Simulation summary

The P_Si–Hᵢ center in quartz (silica) (P3₂21, no. 154) (net spin 1 μB at charge +1 and 0 μB at charge 0, in a metastable form at charge 0) was studied in HISS (remark: it has rearranged away from the named sites; one charge is never the lowest (negative U); one vibration describes it poorly; such barriers missed their lab check, and real ones can be far lower), where its nonradiative electron capture barrier in the Marcus approximation, charge state +1 before capture equals 1.44 eV, its hole capture barrier Eb (classical, CCD, initial charge state q = 0) equals 0.99 eV and its Marcus barrier height for hole trapping at the defect with charge 0 equals 0.25 eV.

Within r2SCAN meta-GGA, Se on O's site in monoclinic ZrO2 (P21/c) (on the O site with 4 Zr neighbours at a mean 2.21 Å, net spin 0 μB at charge +6 and 1 μB at charge +5, in a metastable form at charge +6) (remark: it has rearranged away from the named sites; one charge is never the lowest (negative U); an unsure charge correction; the carrier changes its orbital on the way; one vibration describes it poorly; the host also self-traps holes; from an extrapolated curve; such barriers missed their lab check, and real ones can be far lower) is found to have a Marcus barrier height for hole trapping at the defect with charge +5 of 0.56 eV.